Calculations on Zn<sub>7</sub>MgSe<sub>8</sub> [F-43m, no. 216] with hybrid DFT (HSE06) yield a formation energy of -0.94 eV/atom.

Calculations on Fe<sub>2</sub>GdSiC [Cmcm, no. 63] with DFT (r2SCAN) yield a formation energy of -0.40 eV/atom.